Calculated properties

Crystal, Case, Functional, Remark, Result
N on O's site with added H near the interface of amorphous Al2O3 on amorphous InGaZnO4, 2.7 Å into the amorphous InGaZnO4 from interface 2, HSE, one site in one model; the passivant doesn't stay bonded at the defect; this method missed its lab check, "isotropic HFCC (14N) of the atom with the largest spin population, charge state +5 40.8 MHz"
V_N–2F complex near the interface of Si3N4 on the polar GaN faces, "1.4 Å into amorphous Si3N4 from interface 2 (N face, (000-1), of GaN)", HSE, one site in one model; this method missed its lab check, "isotropic HFCC (14N) of the atom with the largest spin population, charge state 0 35.6 MHz"
Al vacancy close to the Si3N4/Al0.25Ga0.75N interface for the two polar orientations of Al0.25Ga0.75N, "at 5.8 Å into Al0.25Ga0.75N off interface 1, the Al0.25Ga0.75N (0001) metal-polar face bordering Si3N4, with bonds to 4 N", HSE, one site in one model; the defect moves or rebonds away from this site; this method missed its lab check, "isotropic HFCC (14N) of the atom with the largest spin population, charge state +4 30.6 MHz"
V_Ga near the interface of Al2SiO5 with the (0001) face of GaN, "4.1 Å deep in GaN from interface 2, the N-polar (000-1) face of GaN in contact with Al2SiO5, 4-fold N coordinated", HSE, one site in one model; this method missed its lab check, "isotropic HFCC (14N) of the atom with the largest spin population, charge state -1 19.2 MHz"